First-principles data

r²SCAN+rVV10 run on C6H22N4OS3Sn (No. 2) finished: C11 = 27.5 GPa, C12 = 14.6 GPa, C13 = 13.7 GPa, C22 = 31.2 GPa, C23 = 14.6 GPa, C33 = 26.1 GPa
r²SCAN run on Y2NbC2 (C2/c) finished: C46 = 2.8 GPa
r²SCAN run on CaAg2MgF6 (P21/c) finished: C46 = 4.4 GPa
r²SCAN run on Y3Au2Si4 (No. 12) finished: C11 = 178 GPa, C12 = 71.9 GPa, C13 = 64.0 GPa, C22 = 211 GPa, C23 = 77.5 GPa, C33 = 193 GPa